Calculations on ZnScGaO₄ (zinc scandium gallium oxide) (R3m, #160) with r2SCAN+rVV10 yield a mass density of 5.18 g/cc, a formation energy with respect to competing phases of 39 meV/atom and a cohesive energy of 5.54 eV per atom. Calculations on WReB (tungsten rhenium boride) (P4/mbm, #127) with r2SCAN yield a mass density of 17.77 g/cc, a formation energy with respect to competing phases of 43 meV/atom, a cohesive energy of 7.48 eV per atom and a density of states at the Fermi level of 0.47 per eV per atom. Calculations on KTcO(PO4) (C2/m) with r2SCAN yield a mass density of 4.15 g/cc and a cohesive energy of 5.23 eV per atom. With r2SCAN+U, we obtain for Li₂MgMnF₆ (lithium magnesium manganese fluoride) (R3, #146) a mass density of 3.29 g/cc and a formation energy with respect to competing phases of 19 meV/atom. Calculations on TlMnO3 (Pnma) with r2SCAN yield a mass density of 9.06 g/cc, a cohesive energy of 4.19 eV per atom and a density of states at the Fermi level of 0.157 per eV per atom. With r2SCAN, we obtain for ScIrGe (Pnma) a mass density of 10.30 g/cc, a formation energy with respect to competing phases of -68 meV/atom, a cohesive energy of 6.05 eV per atom and a density of states at the Fermi level of 0.24 per eV per atom. With r2SCAN, we obtain for Li3Zr3N5 (R3m) a mass density of 4.82 g/cc and a formation energy with respect to competing phases of 7 meV/atom. Calculations on NaLi₂P (sodium lithium phosphide) (P6₃/mmc, #194) with r2SCAN yield a mass density of 1.57 g/cc, a formation energy with respect to competing phases of 98 meV/atom and a cohesive energy of 2.50 eV per atom.